Simulation summary

Compound; Symmetry; Case; observed; Functional; Remark; Calculated energy band gap [eV]
orthorhombic NbVNi2; Imma, orthorhombic; -; -; DFT (LDA); -; 0.00
Cs2GeCl2Br2; I4/mmm; -; -; rSCAN; -; 1.86
rhombohedral MgTe; R3m, rhombohedral; under biaxial strain of +1% in the (0001) plane, other dimensions fixed; unstrained MgTe (zincblende, F-43m): band gap = 3.4 eV (direct, low temperature); r2SCAN0; doubtful: the k-mesh, or the interpolation on it, may be too coarse; 4.12
rhombohedral ScAl2CNO; R-3m, rhombohedral; -3% axial strain in the [11-20] direction; -; DFT-r2SCAN; -; 0.00
orthorhombic FrPdH2; Cmcm, orthorhombic; -; -; DFT-r2SCAN; -; 0.00
monoclinic Y4Hf3ZrP4; C2/m, monoclinic; -; -; HISS; -; 0.00
trigonal MgSnTe2; P3m1, trigonal; -; -; DFT-HSE06; -; 1.75
cubic MgRhNiIn; F-43m, cubic; -; -; DFT-HSE06; -; 0.00
hexagonal TiSiC2; P63mc, hexagonal; using the HfSiC2 cell parameters; -; DFT-HSE06; -; 1.80
monoclinic Cu2MgSnSSe3; Cm, monoclinic; -; -; DFT-PBEsol; doubtful: the gap is so narrow that the bands may be crossed or inverted; 0.03
ZrTiMoCu; F-43m; -; -; HISS; -; 0.00
orthorhombic AgZnCl3; Cmc21, orthorhombic; -; -; RS-DDH; -; 5.00
PtZn3; P63/mmc; -; -; DFT (LDA); -; 0.00
Ba2Pd2SiGe5; Amm2; +3.6% shear strain between [010] and [100]; -; HISS; -; 0.00
LT-TiPtGe; -; -1% axial strain in the [111] direction; -; DFT-HSE06; -; 1.58
tetragonal NbZn2Ag; P4/mmm, tetragonal; using the NbAu2Ag cell parameters; -; r2SCAN+SOC; -; 0.00